Simulation summary

When FeCuC5N6O (space group I4mm) (+2.4% biaxial strain in the (001) plane) is calculated with r2SCAN, the volume is 20.4 Å³/atom.

When K3P (space group P6_3/mmc) is calculated with MACE-MPA-0 (machine-learned potential), the volume is 35.3 Å³/atom.

When NiSi2 (space group Fm-3m) (+2.25% biaxial strain in the (110) plane, other dimensions held) is calculated with r2SCAN (remark: without LO-TO splitting), the highest zone-center phonon frequency is 318 cm-1.

When BeLi2Br4 (space group I-42m) is calculated with HSE06, the calculated smallest direct gap is 6.370 eV.

We ran r2SCAN on Au2InSn7 (space group P1) and found that its density is 8.784 g/cm³, its mean distance to the nearest neighbour is 2.879 Å, its lattice constant a is 6.532 Å, its lattice constant b is 6.575 Å, its lattice constant c is 6.729 Å and its mean distance from Sn to its 4 nearest neighbours is 2.971 Å.

When SrPd2SiAs (space group I4mm) is calculated with rev-vdW-DF2, the lowest optical phonon at the zone centre (negative if imaginary) is 72.97 cm⁻¹.

When ordered Mg0.4Zn0.6S0.2Se0.8 (space group Cm) is calculated with LDA, the volume is 22.7 Å³/atom.

We ran r2SCAN+D3(BJ) on CuSiO3 (space group Pmma) (+3% uniaxial strain along [010]) (remark: not the ground state; doubtful) and found that its lowest optical phonon at the zone centre (negative if imaginary) is 41.57 cm⁻¹.

We ran HSE06+D3(BJ) on β-SeO2 and found that its calculated smallest direct gap is 5.643 eV.

When CdLaZnIn2 (space group I4mm) is calculated with r2SCAN+rVV10, the volume is 24.0 Å³/atom.

We ran WC on LaLuZrGa2 (space group I-4m2) (at 8 GPa) and found that its density of states within about 0.2 eV of the Fermi level is 0.985 states/eV per atom.

We ran HSE06 on Ag3Au2Sn (space group C2) and found that its calculated band gap is 0.00 eV.